Simulation summary

When Mg3WO6 [Pa-3] is calculated with r2SCAN+SOC, the valence spin splitting is 0.00 meV, the valence spin splitting coefficient α is 0.00 eV Å, the conduction spin splitting is 0.00 meV and the conduction spin splitting coefficient α is 0.00 eV Å. When C7H3BrFNO3 [#4] is calculated with r2SCAN+SOC, the valence spin splitting is 1 meV and the conduction spin splitting is 2 meV.